Simulation summary

We ran r²SCAN-D4//ωB97X-D3(BJ) on the gas-phase reaction e + BN → B⁺ + N + 2e (parent molecule: boron mononitride) (remark: not checked against measurements) and found that its thermodynamic threshold energy at 0 K is 13.55 eV. We ran PBE0-D3(BJ)//ωB97X-D3(BJ) on the I⁻ + GeCl$_3$⁺ ion-pair channel of gas-phase GeCl$_3$I under electron impact (remark: not checked against measurements) and found that its thermodynamic threshold energy at 0 K is 8.08 eV. When the gas-phase dissociative ionization e⁻ + MoOF → MoO⁺ + F + 2 e⁻ is calculated with r²SCAN-D4//ωB97X-D3(BJ) (remark: not checked against measurements; a ground state's spin is unsure), the thermodynamic threshold energy at 0 K is 13.67 eV. When the gas-phase dissociative ionization e⁻ + SiHEt → SiH⁺ + C2H5 + 2 e⁻ is calculated with CCSD(T)//ωB97X-D3(BJ) (remark: not checked against measurements), the thermodynamic threshold energy at 0 K is 10.83 eV. When the gas-phase dissociative ionization e⁻ + AlFI2 → AlFI⁺ + I + 2 e⁻ is calculated with r²SCAN-D4//ωB97X-D3(BJ) (remark: not checked against measurements), the thermodynamic threshold energy at 0 K is 11.22 eV. When the gas-phase dissociative ionization e⁻ + Hf(SiH3)(OMe)3 → Hf(OMe)3⁺ + SiH3 + 2 e⁻ is calculated with ωB97M-V//ωB97X-D3(BJ) (remark: not checked against measurements), the thermodynamic threshold energy at 0 K is 8.90 eV. When the gas-phase dissociative ionization e⁻ + WOCl4(OMe2) → WOCl4 + Me2O⁺ + 2 e⁻ is calculated with PBE0-D3(BJ)//ωB97X-D3(BJ) (remark: not checked against measurements), the thermodynamic threshold energy at 0 K is 10.23 eV. We ran B2GP-PLYP-D3(BJ)//ωB97X-D3(BJ) on the gas-phase dissociative ionization e⁻ + PO(OH) → P(OH)⁺ + O + 2 e⁻ (remark: not checked against measurements) and found that its thermodynamic threshold energy at 0 K is 15.40 eV. When the gas-phase dissociative electron attachment e⁻ + SiH(NEt2)2 → SiH(NEt2)⁻ + NEt2 is calculated with B2GP-PLYP-D3(BJ)//ωB97X-D3(BJ) (remark: not checked against measurements), the thermodynamic threshold energy at 0 K is 2.19 eV. When the gas-phase ion-pair formation e⁻ + Re(NMe2) → Re⁺ + NMe2⁻ + e⁻ is calculated with ωB97M-V//ωB97X-D3(BJ) (remark: not checked against measurements; unsure, as CCSD(T) disagrees), the thermodynamic threshold energy at 0 K is 9.67 eV. When the gas-phase dissociative electron attachment e⁻ + B(OiPr) → B⁻ + OiPr is calculated with PBE0-D3(BJ)//ωB97X-D3(BJ) (remark: not checked against measurements), the thermodynamic threshold energy at 0 K is 5.74 eV. When the gas-phase dissociative electron attachment e⁻ + In(OMe)2 → In(OMe)⁻ + OCH3 is calculated with r²SCAN-D4//ωB97X-D3(BJ) (remark: not checked against measurements), the thermodynamic threshold energy at 0 K is 0.91 eV. We ran CCSD(T)//ωB97X-D3(BJ) on GeHBr$_2$⁺ formation from gas-phase GeHBr$_3$ (e⁻ + GeHBr$_3$ → GeHBr$_2$⁺ + Br + 2e⁻) (remark: not checked against measurements) and found that its thermodynamic threshold energy at 0 K is 11.19 eV. We ran ωB97M-V//ωB97X-D3(BJ) on the gas-phase dissociative electron attachment e⁻ + GeH(OMe)3 → Ge(OMe)3⁻ + H (remark: not checked against measurements) and found that its thermodynamic threshold energy at 0 K is 0.85 eV. We ran B2GP-PLYP-D3(BJ)//ωB97X-D3(BJ) on the gas-phase dissociative ionization e⁻ + BMe(OH2) → B(OH2) + CH3⁺ + 2 e⁻ (remark: not checked against measurements) and found that its thermodynamic threshold energy at 0 K is 13.63 eV. We ran PBE0-D3(BJ)//ωB97X-D3(BJ) on the gas-phase dissociative ionization e⁻ + SiOCl(OH) → SiOCl⁺ + OH + 2 e⁻ (remark: not checked against measurements) and found that its thermodynamic threshold energy at 0 K is 14.48 eV.